Crystal, Case, Theory, B-O distance (bond to the leaving group) [Å]
aqueous [BF3-OSiH3]⁻, before any attack on the bond shown by the dash, B3LYP-D4/C-PCM, 1.440